DFT results

When La4ScTe5 (I4/mmm) is calculated with r2SCAN+rVV10, the states at the Fermi level per eV per atom of its element (La 5d) is 0.93, the states at the Fermi level per eV per atom of its element (La 4f) is 0.21, the states at the Fermi level per eV per atom of its element (Sc 3d) is 1.66, the states at the Fermi level per eV per atom of its element (Te 5s) is 0.006 and the states at the Fermi level per eV per atom of its element (Te 5p) is 0.071.

When Hf1 In7 Ti5 (#44) is calculated with DFT (r2SCAN), the formation energy is -0.15 eV per atom.

We ran DFT (r2SCAN) on YRu2 (P63/mmc) and found that its nearest neighbours (Ru–Ru) is 2.55 Å and its nearest neighbours (Y–Ru) is 3.08 Å.

We ran r2SCAN+rVV10 shifted to the HSE06 gap on Bi2 Sc1 Sr2 (#72) and found that its computed onset above band gap is 0.32 eV, its onset of direct absorption at 10 per μm is 1.35 eV, its direct absorption at 589 nm is 14 per μm and its efficiency of an ideal solar cell 0.5 μm thick by direct absorption is 12.1 %.

We ran r2SCAN+rVV10 on Gd1 Rb1 S1 Te1 (#160) and found that its quadrupole coupling size (S) is 1.16 MHz and its highest NQR line (S) is 0.578 MHz.

We ran r2SCAN+rVV10 on Br6 Pb1 Rb2 Sn1 (#14) and found that its electrons per atom (filled shells, Rb 4p) is 6.0, its band centre from the valence band top (filled shells, Rb 4p) is -10.71 eV, its electrons per atom (filled shells, Pb 6s) is 2.0, its band centre from the valence band top (filled shells, Pb 6s) is -7.57 eV, its electrons per atom (filled shells, Pb 6p) is 1.4 and its electrons per atom (filled shells, Sn 5s) is 1.9.

We ran DFT (r2SCAN) on Rb3CuF5 (P4/mbm) and found that its computed band gap is 2.43 eV.

When Ag4 In1 Sc2 (#166) is calculated with DFT (r2SCAN), the volume is 19.2 Å³ per atom.

When ordered OsAs0.5P1.5 (#6) is calculated with DFT (r2SCAN), the r2SCAN gap without the coupling is 0.82 eV.

We ran r2SCAN+rVV10 on Ba1 H2 S2 (#164) and found that its electrons per atom (filled shells, Ba 5p) is 6.0, its band centre from the valence band top (filled shells, Ba 5p) is -11.59 eV, its electrons per atom (filled shells, H 1s) is 0.6, its band centre from the valence band top (filled shells, H 1s) is -5.39 eV, its electrons per atom (filled shells, S 3p) is 5.1 and its band centre from the valence band top (filled shells, S 3p) is -1.47 eV.

We ran DFT (r2SCAN) on BaIr2GaB (I4mm) and found that its reflectance (450 nm) is 37 %, its reflectance (550 nm) is 39 %, its reflectance (633 nm) is 41 % and its reflectance (650 nm) is 41 %.

When Au2 Pd2 Ti1 (#12) is calculated with DFT (r2SCAN), the bulk modulus is 177 GPa.